DFT results

## second intermediate in the aqueous cleavage of the Si-Si bond of Si(OH)3-Si(SiH3)2GeH3 (a cluster model of SiGe) by water, 3 further explicit waters, in pure water, associative path; at this point: with the bond broken and a new group on the center
ωB97M-V/SMD//B3LYP-D4 results
IAO partial charge of the central Si: 1.96 e
IAO charge on the leaving Si: -0.46 e